Simulation summary

Compound & Symmetry & System & Functional & Remark & Result \\
\hline
Cd$_3$ZnSe$_2$Te$_2$ & Pmm2 & - & r2SCAN & - & theoretical maximum gap around the Fermi energy 0.953 eV; theoretical HOMO-LUMO gap 0.953 eV \\
Cs$_2$U$_2$HfTiTe$_{10}$ & P2/m & - & PBEsol+SOC & - & DOS near E$_F$ (about ±0.4 eV) 0.857 states/eV per atom; largest local spin magnetic moment μ$_{spin}$ 1.388 Bohr magnetons; highest atom-resolved orbital moment m$_L$ in absolute value 1.965 Bohr magnetons; CsUTiTe$_5$–CsUHfTe$_5$ mixing energy (Pmma endmembers as reference) 0.564 meV per atom \\
V4InC2Sb & P-6m2 & - & PET-OMAD-S (machine-learned potential) & without LO-TO splitting & highest Γ-point phonon frequency 678 cm^-1 \\
Ta2W4Mo & R-3m & Re substituting for W (next to 3 Mo, 4 Ta and 7 W), 1 in 16 & HSE06 & - & substitutional energy -0.7 eV \\